Computed values

* TaNbMn (space group I4mm): r2SCAN meta-GGA absolute value of the nuclear quadrupole coupling constant of niobium 11.8 MHz, position of the highest-frequency peak in the niobium NQR spectrum 1.96 MHz, electric field gradient (EFG) Vzz at manganese nuclei -0.48 ×10²¹ V/m², EFG asymmetry parameter η at the Mn site 0.00, absolute value of the nuclear quadrupole coupling constant of manganese 3.82 MHz, position of the highest-frequency peak in the manganese NQR spectrum 1.15 MHz
* KRb₂Cs₃H₆ (space group C2/m, no. 12): HSE06 hybrid DFT theoretical band gap Eg 3.4 eV
* YSc3(BO3)4 (space group P-1): r2SCAN meta-GGA 45 component of the elastic stiffness tensor in Voigt notation -2.9 GPa, 46 component of the elastic stiffness tensor in Voigt notation -5.2 GPa, 56 component of the elastic stiffness tensor in Voigt notation -7.1 GPa
* Mg3Zn2In (space group Cmmm): r2SCAN meta-GGA ε2 at 0.5 eV excluding the intraband (Drude) term 122, ε2 at 0.75 eV excluding the intraband (Drude) term 70, ε2 at 1 eV excluding the intraband (Drude) term 27, ε2 at 1.25 eV excluding the intraband (Drude) term 16, ε2 at 1.5 eV excluding the intraband (Drude) term 10, ε2 at 2 eV excluding the intraband (Drude) term 12
* NaK₃Cs₂Br₆ (space group C2/m, no. 12): r2SCAN+rVV10 shifted to the HSE06 gap refractive index in the long-wavelength limit 1.63, high-frequency relative permittivity 2.65, refractive index at 589 nm 1.65, optical birefringence (λ → ∞) 0.002, 589 nm birefringence 0.003, constringence 37
* Cu2CdO4 (space group I41/a): HSE06 hybrid DFT theoretical Eg^dir 1.76 eV, theoretical energy gap including spin-orbit interaction 1.76 eV
* Pt2Sb (space group Cmc21): r2SCAN meta-GGA n(Pt 5d) per atom summed over filled states 9.0, occupied Pt 5d band centre relative to EF -3.41 eV, n(Sb 5s) per atom summed over filled states 1.7, occupied Sb 5s band centre relative to EF -9.85 eV, n(Sb 5p) per atom summed over filled states 3.1, occupied Sb 5p band centre relative to EF -4.50 eV
* Pt₄TiCa₂Si₃ (space group P4̄m2, no. 115): r2SCAN meta-GGA ωp 3.02 eV, Fermi-surface rms average of vF 3.11 ×10⁵ m/s, resistivity–mean free path product (ρλ) 17.8 ×10⁻¹⁶ Ω m², smallest intraband plasma frequency 2.42 eV, highest plasma frequency ωp in any direction 3.28 eV, product of bulk resistivity and mean free path (ρ0λ) along the optimal axis 14.8 ×10⁻¹⁶ Ω m²
* Al₅Au₄Ca₂ (space group Fmmm, no. 69): r2SCAN meta-GGA Re(ε) at 633 nm -7.1, imaginary part of the dielectric constant at a wavelength of 633 nm 23
* C₁₉H₁₄NOPS (space group P1̄, no. 2): r2SCAN+rVV10 absolute value of the nuclear quadrupole coupling constant of sulfur 26.7 MHz, position of the highest-frequency peak in the sulfur NQR spectrum 14.2 MHz
* MoSn₃F₉ (space group Cc, no. 9): r2SCAN+U energy above the convex hull 38 meV/atom, theoretical density 4.00 g/cm^3, ΔHf (incl. SOC) -2.490 eV atom⁻¹
* Rh₉Mn₂Cr (space group P4/mmm, no. 123): r2SCAN meta-GGA average Bader charge of Cr 1.04 e, average Bader charge of Mn 0.91 e, average Bader charge of Rh -0.32 e
* Pb₂KRb₂F₇ (space group C2/m, no. 12): r2SCAN meta-GGA VB1–VB2 splitting 0.42 eV
* Sr5Pd2Ag (space group I4/mcm): r2SCAN meta-GGA worst-axis ρ0λ 33.8 ×10⁻¹⁶ Ω m²
* La6Al2GeS14 (space group P3): r2SCAN meta-GGA 15 component of the elastic stiffness tensor in Voigt notation 2.0 GPa
* OsFr₂BrClF₄ (space group Fmm2, no. 42): r2SCAN meta-GGA first-neighbor distance r(Os–F) 1.91 Å, first-neighbor distance r(Os–Cl) 2.35 Å, first-neighbor distance r(Os–Br) 2.50 Å, first-neighbor distance r(Fr–F) 3.31 Å
* Ag₂P₃ (space group C2/m, no. 12): r2SCAN meta-GGA K0 75 GPa
* Zn₂AuSr₂ (space group Amm2, no. 38): r2SCAN meta-GGA volume per atom 27 Å^3/atom
* Bi₆InCa₂ (space group C2/m, no. 12): r2SCAN+rVV10 nearest-neighbour Bi–Bi distance 3.04 Å, first-neighbor distance r(In–Bi) 3.18 Å, first-neighbor distance r(Ca–Bi) 3.33 Å
* WMoTe2Se2 (space group P-6m2): HSE06 hybrid DFT theoretical Eg^dir 1.06 eV, theoretical energy gap including spin-orbit interaction 0.87 eV, theoretical lowest direct bandgap including spin-orbit interaction 0.87 eV
* Li4RhNbO6 (space group C2): r2SCAN meta-GGA volume per atom 9 Å^3/atom
* AgK₂RbF₆ (space group P2₁/c, no. 14): r2SCAN meta-GGA conduction-band effective mass 15.00 mₑ
* Ni₅FeAs (space group P4/mmm, no. 123): r2SCAN meta-GGA average Bader charge of Fe 0.57 e, average Bader charge of Ni -0.06 e, average Bader charge of As -0.26 e
* PaHI₂ (space group P6₃/mmc, no. 194): HSE06 hybrid DFT theoretical Eg^dir 0.38 eV